Calculated properties

## rhombohedral SnCu2Cl6 [R-3, No. 148], ultrathin sheet, 2-layer
vdW-DF-cx results
ionization energy: 6.0 eV

## tetragonal Zn2CdSSe2(100) surface [I-4m2, No. 119], 4.0 Å thick film
r2SCAN results
ionization energy: 5.8 eV

## tetragonal BiNiO4(110) surface [I41md, No. 109], 7.1 Å thick film
r2SCAN results
ionization energy: 6.9 eV

## Pb2PdCl6 [P21/c], (001) surface, 8.1 Å film
rev-vdW-DF2 results
ionization energy: 6.5 eV